Simulation summary

F-43m YNiBi(110) on I-42d ZnSnSb2(110) was studied in r²SCAN+rVV10 with HSE06 band edges, where its band offset VBM(YNiBi) − VBM(ZnSnSb2) equals 0.371 eV and its band offset CBM(YNiBi) − CBM(ZnSnSb2) equals 0.228 eV.
tin disulfide (0001)/CaGe2O5(100) was studied in r²SCAN+rVV10, where its work per unit area to separate the interface into two free surfaces equals 0.306 J/m², its shortest distance across the interface equals 2.76 Å and its interface dipole Δ equals -0.173 eV.
rubidium hydride (100)/hexagonal molybdenum ditelluride (0001) was studied in r²SCAN+rVV10, where its work per unit area to separate the interface into two free surfaces equals 0.248 J/m², its shortest distance across the interface equals 3.78 Å and its interface dipole Δ equals -0.842 eV.
Within r²SCAN+rVV10, Fm-3m TbN(100) on Fm-3m ZrO2(110) is found to have a work per unit area to separate the interface into two free surfaces of 2.50 J/m², a shortest distance across the interface of 2.28 Å and an interface dipole Δ of -0.382 eV.
Ga0.3125Al0.6875N/Ga0.6875Al0.3125N on a (10−10) AlN substrate was studied in HSE06 with spin–orbit coupling (remark: this method failed a lab check: barrier for holes), where its band offset VBM(Al0.6875Ga0.3125N) − VBM(Al0.3125Ga0.6875N) equals -0.345 eV.
the carbon monofluoride/WSeTe vdW heterojunction was studied in HSE06 with r²SCAN's spin-orbit shift, where its theoretical bandgap of WSeTe equals 1.49 eV and its theoretical bandgap of CF equals 4.91 eV.
Within r²SCAN with HSE06 band edges, calcium in contact with gallium antimonide (100) (remark: this method failed a lab check: a barrier's change between two contacts on one III–V crystal; this method failed a lab check: a barrier's change between two nitrides or other such compounds on Si or Ge) is found to have an E_c − E_F at the interface of -0.211 eV and an E_F − E_v at the interface of 0.748 eV.
Within r²SCAN+rVV10 with HSE06 band edges, sodium bromide (110)/magnesium orthogermanate (110) is found to have a band offset VBM(NaBr) − VBM(Mg2GeO4) of 0.717 eV and a band offset CBM(NaBr) − CBM(Mg2GeO4) of 0.806 eV.
W(110) on CaO(110) (rock salt structure) was studied in r²SCAN+rVV10 with HSE06 band edges, where its E_c − E_F at the interface equals 1.43 eV.
Within r²SCAN+rVV10, the molybdenum(110)/Ca-terminated calcium titanate (010) (orthorhombic perovskite structure) interface is found to have an interfacial separation of 2.42 Å.
Within r²SCAN+rVV10 with HSE06 band edges, titanium trisulfide monolayer on a lead(110) electrode (remark: this method failed a lab check: a barrier's change between two contacts, against spectra) is found to have an E_c − E_F at the interface of 0.168 eV and an E_F − E_v at the interface of 0.947 eV.
Within r²SCAN+rVV10, SrMg(100)/ruthenium(10-10) is found to have a work per unit area to separate the interface into two free surfaces of 3.23 J/m², a shortest distance across the interface of 2.53 Å and a work function of SrMg minus that of Ru of -1.40 eV.
copper aluminum disulfide (101) contacted by manganese antimonide (10-10) was studied in r²SCAN+rVV10 with HSE06 band edges (remark: this method failed a lab check: a barrier's change between two metals on one substrate), where its E_c − E_F at the interface equals 1.85 eV and its E_F − E_v at the interface equals 1.29 eV.
Within r2SCAN, the Na impurity in Ni at T = 900 K is found to have a GB segregation free energy of -0.904 eV, a segregation energy at the most favorable site of -1.01 eV and an excess volume per solute atom of 5.85 Å³.
V3Sb(100)/terbium nitride (100) was studied in r²SCAN+rVV10, where its shortest distance across the interface equals 1.85 Å and its interface dipole Δ equals 0.962 eV.
Within r²SCAN+rVV10 with HSE06 band edges, trigonal lanthanum oxide (0001) contacted by V3Sb(111) (remark: this method failed a lab check: a barrier's change between two metals on one substrate) is found to have an E_c − E_F at the interface of 1.24 eV and an E_F − E_v at the interface of 4.04 eV.